When Sc$_{2}$PdB$_{3}$C$_{3}$Bi (space group R3, #146) (temperature: 300) is calculated with Boltzmann equation in the hybrid HSE06, the lattice thermal conductivity in its worst direction at 300 K by the Boltzmann equation in HSE06 is 3.30 W/(m K), the ratio of the best direction's lattice thermal conductivity to the worst's at 300 K by the Boltzmann equation in HSE06 is 8.39, the mean width of the phonons, as a share of their frequency, at 300 K by the Boltzmann equation in HSE06 is 1.02 % and the share of the lattice thermal conductivity that is tunnelling between modes at 300 K by the Boltzmann equation in HSE06 is 1.55 %.